DFT results

We ran r2SCAN on RuAu7 [Fm-3m] and found that its ΔEf is 0.23 eV atom⁻¹.